We ran PBEsol (partly with r²SCAN force constants) + T-matrix and Boltzmann transport on K replacing Ga (K_{Ga}) in wurtzite gallium nitride (-2 charge state, 1 × 10²⁰ defects per cm³, excluding scattering by free carriers, isotropic average) (remark: the same calculation in r2SCAN missed its lab check on dopants that give free carriers; the defect's scattering is probably a little low) and found that its reduction of the lattice thermal conductivity at 300 K is 59 % and its added thermal resistivity at 300 K is 6.5 m K/kW.